DFT results

a free-standing (100) film of 8 cation layers cut from polar orthorhombic (Pca21) Hf0.5Zr0.5O2, polar axis c, Hf and Zr in alternate planes, bare; LDA on r²SCAN+rVV10 geometries (remark: not checked against measurements); surface energy σ (mean of both faces): 1.8 J m⁻²; E_rel (reference: bulk monoclinic P21/c): 407.2 meV per cation; bulk energy of the parent phase with respect to monoclinic P21/c bulk: 43.3 meV per cation; ΔE_vac (P+ surface minus P− surface): -0.26 eV
freestanding (101)-oriented nonpolar Pbcn ZrO₂ thin film with a thickness of 8 cation layers, indexed in a 5.0 × 5.6 × 5.2 Å basis, double-sided H₂O adsorption, 3 per side per 41 Å² cell; PBEsol on r²SCAN+rVV10 geometries (remark: the same calculation in r2SCAN+rVV10 missed its lab check; the Pbcn crystal isn't quite a minimum); surface energy σ (mean of both faces, relative to the crystal and free H2O at 0 K): -0.2 J m⁻²
unsupported 8-cation-layer (110) slab cleaved from ferroelectric o-HfO₂ (Pca21), polar axis along c, each face with 3 extra O in peroxide form per 36 Å² surface cell; LDA on r²SCAN+rVV10 geometries (remark: not checked against measurements); surface energy σ (mean of both faces, relative to the crystal and free O2 at 0 K): 1.9 J m⁻²; E_form from bulk monoclinic P21/c and free molecular O₂ at 0 K: 591.8 meV per cation; bulk energy of the parent phase with respect to monoclinic P21/c bulk: 48.6 meV per cation; ΔE_rxn for bare film + O₂ → surface peroxide, per O added (negative if exothermic): 0.027 eV; magnitude of the vacuum-level step across the film: 0.38 eV
a free-standing (001) film of 4 cation layers cut from θ (C2/m) Al2O3, indexed on a 11.8 × 2.9 × 5.6 Å cell, bare; r²SCAN on r²SCAN+rVV10 geometries (remark: not checked against measurements; it may have no barrier to the lower form; only metastable); surface energy σ (mean of both faces): 2.5 J m⁻²; energy relative to the bulk α (corundum, R-3c) phase: 730.2 meV per cation; magnitude of the vacuum-level step across the film: 0.00 eV
free-standing wurtzite (P6_3mc) AlN(0001) slab with 3 cation layers, 2×2 cell, with 1 × (N³⁻ added on the positive face and N³⁻ taken off on the negative face) per 33 Å² cell; PBEsol on r²SCAN+rVV10 geometries (remark: not checked against measurements; unsure, as the film's gap is nearly or fully closed in r2SCAN+rVV10); surface energy σ (mean of both faces): 3.2 J m⁻²; formation energy E_f with respect to bulk wurtzite (P63mc): 1107.9 meV per cation; ΔE_vac (P+ surface minus P− surface): -0.19 eV
cubic molybdenum (Mo) [Im-3m, No. 229], (9 9 -2) surface plane, stepped surface with (110) terraces, unreconstructed; LDA on rescaled PBEsol geometries (remark: not checked against measurements); surface energy σ: 3.4 J m⁻²
isolated slab of 6 cation layers cleaved from bulk brookite TiO₂ parallel to (010), indices based on a 9.2 × 5.4 × 5.1 Å unit cell, bare surfaces; LDA on r²SCAN+rVV10 geometries (remark: not checked against measurements); surface energy σ (mean of both faces): 1.2 J m⁻²; magnitude of the vacuum-level step across the film: 0.00 eV